compound, symmetry, case, functional, remark, result
BaRu2SbP, I4mm, on the lattice of BaRu2AsP, r2SCAN, -, elastic constant C33 99.03 GPa; elastic constant C44 51.49 GPa; Poisson's ratio (Hill average) 0.303; longitudinal speed of sound in a polycrystal 4.692 km/s; transverse speed of sound in a polycrystal 2.492 km/s; elastic Debye temperature 302.0 K
Ag2FeCuSb2O8, "P-4, tetragonal", -, LDA, -, calculated band gap 0.00 eV
YLu2TaO7, "Cmcm, orthorhombic", "(001) biaxial strain, ε = +0.75%", PBEsol, -, mean electron mass 1.08 m_e
AgSnBi, "I4mm, tetragonal", -, HSE06, doubtful, mean Fermi velocity 11.30 10⁵ m/s
PbZn5S6, "P3m1, trigonal", -, r2SCAN, -, energy of formation -0.86 eV/atom
Mn3PtPdNi7, Pmmm, -, SevenNet-l3i5 (machine-learned potential), -, volume 12.2 Å³/atom
LuCl3, P63/m, on the lattice of LuBr3, HSE06+D3, -, calculated band gap 5.59 eV
Mg2Ga2S2Se3, "P-3m1, trigonal", -, PBEsol+D3(BJ), -, energy of formation -1.00 eV/atom
BeMg3S2Se2, R3m, -, PET-MAD-S 1.6+D3(BJ) (machine-learned potential), -, bulk modulus 59 GPa
Ag2BiGaSe4, P1, P1 order, MS-PBEl, doubtful: it includes the strain energy of another functional's geometry, energy relative to the C2/m order -1.455 meV/atom
Zr4AgC2Bi, P-6m2, -, LDA, -, energy of formation -0.65 eV/atom
CdMnTe2, "Cm, monoclinic", -, LDA, -, largest spin moment on one atom 4.639 μB
Ga7N3As4, R3m, at 8 GPa, PBEsol, -, density of states within about 0.4 eV of the Fermi level 0.088 states/eV per atom
MoPt7, I4/mmm, -, GFN1-xTB (tight binding), -, lowest optical phonon at the zone centre (negative if imaginary) -77.59 cm⁻¹
ScCuHfSe4, "Imma, orthorhombic", -, SCAN+rVV10, doubtful: it includes the strain energy of another functional's geometry, energy of formation -1.36 eV/atom
Pb, "Im-3m, cubic", -, LDA, -, density of states within about 0.2 eV of the Fermi level 0.558 states/eV per atom; mean Fermi velocity 13.81 10⁵ m/s